First-principles data

Compound & Space group & Case & Functional & Result \\
\hline
MnCuTeO$_{6}$ & P4$_{2}$nm & at 600 K & r2SCAN+U & lattice thermal conductivity along the a axis 4.5 W m⁻¹ K⁻¹; κ$_{lat}$ (b axis) 4.5 W m⁻¹ K⁻¹; c-axis lattice thermal conductivity 5.3 W m⁻¹ K⁻¹ \\
laurionite-type PbOHBr & - & p-type conduction & HSE06+SOC & Seebeck coefficient α for a doping density of 1e+18/cm³ at 300 K 634 μV/K; Seebeck coefficient α for a doping density of 1e+19/cm³ at 300 K 436 μV/K; Seebeck coefficient α for a doping density of 1e+20/cm³ at 300 K 242 μV/K; Seebeck coefficient α for a doping density of 1e+21/cm³ at 300 K 77 μV/K \\
PrOBr & P4/nmm & at 300 K & r2SCAN+rVV10 & median speed of the phonons responsible for heat conduction along the easiest heat-flow direction 1.9 km/s; median lifetime of the phonons responsible for heat conduction along the easiest heat-flow direction 7.3 ps \\
Sn$_{7}$Ru$_{3}$ & Im-3m & - & DFT (r2SCAN) & max. phonon frequency 234 1/cm; ⟨ω$_{ph}$⟩ 136 1/cm; Debye temperature Θ$_{D}$ based on the mean phonon frequency ⟨ω⟩ 261 K; largest phonon DOS gap 17 1/cm; zero-point energy 25.3 meV/atom; constant-volume specific heat (Cv, 298 K) 0.211 J/g·K \\